CuAl2 [I4/mcm], He trapped at a vacancy of Cu by RPBE on rescaled r2SCAN geometries (remark: not checked against measurements) -> base-10 logarithm of the number of vacancies per host atom needed to bind half of the helium atoms at 100 °C -9.1, base-10 logarithm of the number of vacancies per host atom needed to bind half of the helium atoms at 400 °C -5.7, base-10 logarithm of the number of vacancies per host atom needed to bind half of the helium atoms at 800 °C -4.1
ruthenium aluminide (RuAl) [Pm-3m, #221], He at a vacancy trap on the Al sublattice by r2SCAN+rVV10 on rescaled r2SCAN geometries (remark: not checked against measurements; the lone vacancy reconstructs, with one Ru atom moved from its own site to a site of Al) -> base-10 logarithm of the number of vacancies per host atom needed to bind half of the helium atoms at 100 °C -41.0, base-10 logarithm of the number of vacancies per host atom needed to bind half of the helium atoms at 400 °C -22.7, base-10 logarithm of the number of vacancies per host atom needed to bind half of the helium atoms at 800 °C -14.2